Computed values

rev-vdW-DF2 run on CH₃I(ads) → CH₃(ads) + I(ads) on clean Si-terminated ZrSi₂(021), axes c < a < b finished: d(C–I) at the transition state for the bond being cleaved = 2.78 Å, rigid-slab imaginary frequency at the first-order saddle point, given as a positive number = 274 cm^-1, Q_ads^TS (Bader, net) = -0.44 e, change in forward activation energy on including zero-point energy = -0.08 eV